- Cu5Ge2S7 (C2): DFT-PBE net magnetic moment μ 0.0 μ_B/atom
- rhombohedral TiNiBe2 (R-3m): DFT (r2SCAN) net magnetic moment μ 0.2 μ_B/atom
- Sn3Ge2Sb2Te8 (P-3m1): r2SCAN+rVV10 net magnetic moment μ 0.0 μ_B/atom
- ThPtAl (P-62m): DFT (r2SCAN) net magnetic moment μ 0.0 μ_B/atom